bcc Mo Σ5 (310)[001] symmetrical tilt grain boundary containing C, interstitial, 1.27 solute atoms/nm² by r²SCAN → nearest-neighbour C–Mo spacing (minimum) 2.21 Å, carbon solute charge by Bader partitioning -1.52 e, change in grain boundary normal expansion with respect to the clean boundary 0.04 Å